Simulation summary

CH3C(NH)NH2 adsorbed on Al/Co-terminated CoAl(110) by detailed balance with unit sticking on optB88-vdW//rev-vdW-DF2 (remark: the same calculation in rev-vdW-DF2 missed its lab check on binding energies) -> lg(k_des/s⁻¹) at T = 200 °C 1.7, lg(k_des/s⁻¹) at T = 300 °C 4.8, lg(k_des/s⁻¹) at T = 400 °C 6.9
Si-terminated Mo₅Si₃(110) with an adsorbed Br atom by detailed balance with unit sticking on optB88-vdW//rev-vdW-DF2 (remark: the same calculation in rev-vdW-DF2 missed its lab check on binding energies) -> lg(k_des/s⁻¹) at T = 200 °C -22.3, lg(k_des/s⁻¹) at T = 300 °C -15.9, lg(k_des/s⁻¹) at T = 400 °C -11.4
NO adsorbed on Ru/Si-terminated CsCl-type RuSi(110) by detailed balance with unit sticking on RPBE//rev-vdW-DF2 (remark: the same calculation in rev-vdW-DF2 missed its lab check on binding energies) -> lg(k_des/s⁻¹) at T = 200 °C 0.1, lg(k_des/s⁻¹) at T = 300 °C 2.9, lg(k_des/s⁻¹) at T = 400 °C 4.8
adsorbed TiBr₄ on Al-terminated Al₃Ti(110) by detailed balance with unit sticking on optB88-vdW//rev-vdW-DF2 (remark: the same calculation in rev-vdW-DF2 missed its lab check on binding energies; the program warned about an electronic state) -> lg(k_des/s⁻¹) at T = 200 °C -6.5, lg(k_des/s⁻¹) at T = 300 °C -2.4, lg(k_des/s⁻¹) at T = 400 °C 0.5
Cu(P(CH3)3)(acac) adsorbed on Al-terminated θ-CuAl2(001), acac: acetylacetonate by detailed balance with unit sticking on optB88-vdW//rev-vdW-DF2 (remark: the same calculation in rev-vdW-DF2 missed its lab check on binding energies; a bond is so stretched that an adsorbate may be little more than its pieces) -> lg(k_des/s⁻¹) at T = 200 °C -21.6, lg(k_des/s⁻¹) at T = 300 °C -14.3, lg(k_des/s⁻¹) at T = 400 °C -9.2
cyclo[CH2CH2CH2CH2CH2CH2CH2CH2] adsorbed on Si-terminated IrSi(011) (axes b < a < c) by detailed balance with unit sticking on r²SCAN+rVV10//rev-vdW-DF2 (remark: the same calculation in rev-vdW-DF2 missed its lab check on binding energies) -> lg(k_des/s⁻¹) at T = 200 °C 8.9, lg(k_des/s⁻¹) at T = 300 °C 10.1, lg(k_des/s⁻¹) at T = 400 °C 11.0
WO₂I₂ adsorbed on the Si-terminated (112) surface of tetragonal WSi₂ by detailed balance with unit sticking on rev-vdW-DF2 (remark: this method missed its lab check on binding energies; the surface itself rearranges; some starts fell apart, so it may be short-lived) -> lg(k_des/s⁻¹) at T = 200 °C -14.2, lg(k_des/s⁻¹) at T = 300 °C -8.6, lg(k_des/s⁻¹) at T = 400 °C -4.6
Al(CH₃)Cl₂(ads) on W(110) by detailed balance with unit sticking on optB88-vdW//rev-vdW-DF2 (remark: the same calculation in rev-vdW-DF2 missed its lab check on binding energies; some starts fell apart, so it may be short-lived) -> lg(k_des/s⁻¹) at T = 200 °C -7.3, lg(k_des/s⁻¹) at T = 300 °C -3.1, lg(k_des/s⁻¹) at T = 400 °C -0.2
RhCp(CO)2 adsorbed on Rh(211) by detailed balance with unit sticking on rev-vdW-DF2 (remark: this method missed its lab check on binding energies; a bond is so stretched that an adsorbate may be little more than its pieces) -> lg(k_des/s⁻¹) at T = 200 °C -32.6, lg(k_des/s⁻¹) at T = 300 °C -23.7, lg(k_des/s⁻¹) at T = 400 °C -17.5
SiF₃I adsorbed on the (110) facet of tetragonal-phase MoSi₂ terminated by molybdenum and silicon by detailed balance with unit sticking on optB88-vdW//rev-vdW-DF2 (remark: the same calculation in rev-vdW-DF2 missed its lab check on binding energies) -> lg(k_des/s⁻¹) at T = 200 °C 7.9, lg(k_des/s⁻¹) at T = 300 °C 9.2, lg(k_des/s⁻¹) at T = 400 °C 10.1
CH3 adsorbed on Mo(111) by detailed balance with unit sticking on RPBE//rev-vdW-DF2 (remark: the same calculation in rev-vdW-DF2 missed its lab check on binding energies) -> lg(k_des/s⁻¹) at T = 200 °C -2.9, lg(k_des/s⁻¹) at T = 300 °C 0.5, lg(k_des/s⁻¹) at T = 400 °C 2.8
SiCl2 adsorbed on Si/Ti-terminated Ti5Si3(0001) by detailed balance with unit sticking on r²SCAN+rVV10//rev-vdW-DF2 (remark: the same calculation in rev-vdW-DF2 missed its lab check on binding energies; run without spin, with rev-vdW-DF2's change with spin added; the program warned about an electronic state; some starts fell apart, so it may be short-lived) -> lg(k_des/s⁻¹) at T = 200 °C -23.1, lg(k_des/s⁻¹) at T = 300 °C -16.0, lg(k_des/s⁻¹) at T = 400 °C -11.1
adsorbed Si₂Cl₆ on Si-terminated NiSi₂(111) by detailed balance with unit sticking on optB88-vdW//rev-vdW-DF2 (remark: the same calculation in rev-vdW-DF2 missed its lab check on binding energies) -> lg(k_des/s⁻¹) at T = 200 °C 10.7, lg(k_des/s⁻¹) at T = 300 °C 11.7, lg(k_des/s⁻¹) at T = 400 °C 12.4
HN(CH3)2 adsorbed on Ni(111) by detailed balance with unit sticking on optB88-vdW//rev-vdW-DF2 (remark: the same calculation in rev-vdW-DF2 missed its lab check on binding energies) -> lg(k_des/s⁻¹) at T = 200 °C 4.6, lg(k_des/s⁻¹) at T = 300 °C 6.7, lg(k_des/s⁻¹) at T = 400 °C 8.2
TiF₄ adsorbed on the Si-terminated C54 TiSi₂(111) surface by detailed balance with unit sticking on r²SCAN+rVV10//rev-vdW-DF2 (remark: the same calculation in rev-vdW-DF2 missed its lab check on binding energies) -> lg(k_des/s⁻¹) at T = 200 °C 12.4, lg(k_des/s⁻¹) at T = 300 °C 12.8, lg(k_des/s⁻¹) at T = 400 °C 13.0
adsorbed SiClI₃ on the silicon-terminated (210) surface of TiSi (indexed with b < c < a) by detailed balance with unit sticking on optB88-vdW//rev-vdW-DF2 (remark: the same calculation in rev-vdW-DF2 missed its lab check on binding energies; an adsorbate has partly split; some starts fell apart, so it may be short-lived) -> lg(k_des/s⁻¹) at T = 200 °C -8.8, lg(k_des/s⁻¹) at T = 300 °C -4.4, lg(k_des/s⁻¹) at T = 400 °C -1.4
CH₂CCH₂(ads) on Ir(211) by detailed balance with unit sticking on optB88-vdW//rev-vdW-DF2 (remark: the same calculation in rev-vdW-DF2 missed its lab check on binding energies) -> lg(k_des/s⁻¹) at T = 200 °C -12.0, lg(k_des/s⁻¹) at T = 300 °C -6.8, lg(k_des/s⁻¹) at T = 400 °C -3.1
Al(CH3CH(CH3)O)(C2H5)2 adsorbed on Al-terminated γ-TiAl(110) by detailed balance with unit sticking on rev-vdW-DF2 (remark: this method missed its lab check on binding energies; some starts fell apart, so it may be short-lived) -> lg(k_des/s⁻¹) at T = 200 °C -1.2, lg(k_des/s⁻¹) at T = 300 °C 2.5, lg(k_des/s⁻¹) at T = 400 °C 5.0
SiClI₃ adsorbed on Ni-terminated δ-Ni₂Si(100) (axes b < a < c) by detailed balance with unit sticking on rev-vdW-DF2 (remark: this method missed its lab check on binding energies; some starts fell apart, so it may be short-lived) -> lg(k_des/s⁻¹) at T = 200 °C -2.0, lg(k_des/s⁻¹) at T = 300 °C 1.3, lg(k_des/s⁻¹) at T = 400 °C 3.6
Al(C2H5)Cl2 adsorbed on Al/Ni-terminated NiAl(110) by detailed balance with unit sticking on rev-vdW-DF2 (remark: this method missed its lab check on binding energies) -> lg(k_des/s⁻¹) at T = 200 °C 0.6, lg(k_des/s⁻¹) at T = 300 °C 3.5, lg(k_des/s⁻¹) at T = 400 °C 5.5
N2 adsorbed on Si-terminated ZrSi2(021) (axes c < a < b) by detailed balance with unit sticking on r²SCAN+rVV10//rev-vdW-DF2 (remark: the same calculation in rev-vdW-DF2 missed its lab check on binding energies) -> lg(k_des/s⁻¹) at T = 200 °C 12.0, lg(k_des/s⁻¹) at T = 300 °C 12.5, lg(k_des/s⁻¹) at T = 400 °C 12.9
adsorbed C₂H₆ on Al/Rh-terminated RhAl(110) by detailed balance with unit sticking on rev-vdW-DF2 (remark: this method missed its lab check on binding energies) -> lg(k_des/s⁻¹) at T = 200 °C 11.8, lg(k_des/s⁻¹) at T = 300 °C 12.1, lg(k_des/s⁻¹) at T = 400 °C 12.3
NO adsorbed on Pt(111) by detailed balance with unit sticking on r²SCAN+rVV10//rev-vdW-DF2 (remark: the same calculation in rev-vdW-DF2 missed its lab check on binding energies) -> lg(k_des/s⁻¹) at T = 200 °C -5.7, lg(k_des/s⁻¹) at T = 300 °C -1.8, lg(k_des/s⁻¹) at T = 400 °C 0.9
adsorbed Al(C₂H₅)I₂ on Al-terminated Al₃Ta(110) by detailed balance with unit sticking on rev-vdW-DF2 (remark: this method missed its lab check on binding energies) -> lg(k_des/s⁻¹) at T = 200 °C -5.1, lg(k_des/s⁻¹) at T = 300 °C -1.1, lg(k_des/s⁻¹) at T = 400 °C 1.7
adsorbed NH₃ on Al/Ir-terminated IrAl(110) by detailed balance with unit sticking on rev-vdW-DF2 (remark: this method missed its lab check on binding energies) -> lg(k_des/s⁻¹) at T = 200 °C 6.6, lg(k_des/s⁻¹) at T = 300 °C 8.1, lg(k_des/s⁻¹) at T = 400 °C 9.1
Al(Me-amd)Cl₂ adsorbed on Al/Sc-terminated Al₃Sc(111), Me-amd: N,N'-dimethylacetamidinate by detailed balance with unit sticking on r²SCAN+rVV10//rev-vdW-DF2 (remark: the same calculation in rev-vdW-DF2 missed its lab check on binding energies; a pose with a barely broken bond is lower; some starts fell apart, so it may be short-lived) -> lg(k_des/s⁻¹) at T = 200 °C 4.2, lg(k_des/s⁻¹) at T = 300 °C 6.8, lg(k_des/s⁻¹) at T = 400 °C 8.5
CH₂CO adsorbed on RhSi(011) (MnP type, b < a < c setting) with Si termination by detailed balance with unit sticking on RPBE//rev-vdW-DF2 (remark: the same calculation in rev-vdW-DF2 missed its lab check on binding energies) -> lg(k_des/s⁻¹) at T = 200 °C 9.8, lg(k_des/s⁻¹) at T = 300 °C 11.2, lg(k_des/s⁻¹) at T = 400 °C 12.2
SiH3N(C(CH3)(NCH3))(CH3) adsorbed on Ni/Si-terminated NiSi(010) (axes b < a < c) by detailed balance with unit sticking on rev-vdW-DF2 (remark: this method missed its lab check on binding energies) -> lg(k_des/s⁻¹) at T = 200 °C -1.5, lg(k_des/s⁻¹) at T = 300 °C 2.3, lg(k_des/s⁻¹) at T = 400 °C 5.0
adsorbed CH₃Br on Si-terminated NbSi₂(101̄2) by detailed balance with unit sticking on r²SCAN+rVV10//rev-vdW-DF2 (remark: the same calculation in rev-vdW-DF2 missed its lab check on binding energies) -> lg(k_des/s⁻¹) at T = 200 °C 9.9, lg(k_des/s⁻¹) at T = 300 °C 10.8, lg(k_des/s⁻¹) at T = 400 °C 11.3
adsorbed HCN on Si-terminated TaSi₂(101̄2) by detailed balance with unit sticking on RPBE//rev-vdW-DF2 (remark: the same calculation in rev-vdW-DF2 missed its lab check on binding energies) -> lg(k_des/s⁻¹) at T = 200 °C 4.8, lg(k_des/s⁻¹) at T = 300 °C 7.0, lg(k_des/s⁻¹) at T = 400 °C 8.5
CH₃CH₂NHCH₃(ads) on Ru(0001) by detailed balance with unit sticking on r²SCAN+rVV10//rev-vdW-DF2 (remark: the same calculation in rev-vdW-DF2 missed its lab check on binding energies) -> lg(k_des/s⁻¹) at T = 200 °C 0.7, lg(k_des/s⁻¹) at T = 300 °C 3.6, lg(k_des/s⁻¹) at T = 400 °C 5.5
CH3C(CH2)CH3 adsorbed on Si-terminated Mo3Si(110) by detailed balance with unit sticking on optB88-vdW//rev-vdW-DF2 (remark: the same calculation in rev-vdW-DF2 missed its lab check on binding energies) -> lg(k_des/s⁻¹) at T = 200 °C 9.9, lg(k_des/s⁻¹) at T = 300 °C 10.9, lg(k_des/s⁻¹) at T = 400 °C 11.6